We ran CHGNet 0.3.0 (machine-learned potential) on Au$_2$CrO$_2$ in P$\bar{3}$m1 and found that its cell volume per atom is 13.8 Å³ per atom.